Computed values

Calculations on a random distribution of In on the Cu sublattice of Cu (copper) in Fm-3m, no. 225 (5.8 per 100 lattice sites, atoms at rest, averaged over directions) with PBEsol + Kubo-Greenwood yield a residual electrical resistivity of 3.7 μΩ cm and a specific residual resistivity of the defects ρ$_{0}$/c of 0.64 μΩ cm per % of sites.
With r2SCAN + Kubo-Greenwood on PBEsol geometries, we obtain for a random distribution of Nb on the Al sublattice of Al (aluminum) in Fm-3m, no. 225 (5.8 per 100 lattice sites, atoms at rest, averaged over directions) a residual electrical resistivity of 43.3 μΩ cm and a specific residual resistivity of the defects ρ$_{0}$/c of 7.5 μΩ cm per % of sites.
With PBEsol + Kubo-Greenwood, we obtain for a random distribution of Rh on the Al sublattice of Al$_{3}$Sc (scandium trialuminide) in Pm-3m, no. 221 (12.0 per 100 lattice sites, or 16% of the Al sites, atoms at rest, averaged over directions) a residual electrical resistivity of 116 μΩ cm and a specific residual resistivity of the defects ρ$_{0}$/c of 9.7 μΩ cm per % of sites.
Calculations on a random distribution of In on the Ir sublattice of Ir (iridium) in Fm-3m, no. 225 (2.9 per 100 lattice sites, atoms at rest, averaged over directions) with r2SCAN + Kubo-Greenwood on PBEsol geometries yield a residual electrical resistivity of 11.7 μΩ cm and a specific residual resistivity of the defects ρ$_{0}$/c of 4.1 μΩ cm per % of sites.
Calculations on a random distribution of Pd on the Ni sublattice of NiSi (nickel monosilicide) in Pnma, no. 62 (12.0 per 100 lattice sites, or 24% of the Ni sites, atoms at rest, averaged over directions) with LDA + Kubo-Greenwood on PBEsol geometries (remark: the extrapolation to zero broadening is over 20% unsure) yield a residual electrical resistivity of 10.4 μΩ cm and a specific residual resistivity of the defects ρ$_{0}$/c of 0.87 μΩ cm per % of sites.